First-principles data

Formula	Space group	Case	Functional	Remark	Result
BAs	F-43m	under a constant hydrostatic tension of 2 GPa, in shear on (111) along [11-2], other stresses relaxed, stress and strain counted from the hydrostatic state	r2SCAN meta-GGA	not checked against measurements; another distortion may set in much earlier	ideal shear strength (first peak of the true stress) 20.8 GPa; engineering shear strain at the peak stress 42 %
hexagonal Si	#194	hexagonal-diamond structure, in shear on (10-10) along [-12-10], other stresses relaxed	RPBE	the same calculation in r2SCAN missed its lab check	ideal shear strength (first peak of the true stress) 9.50 GPa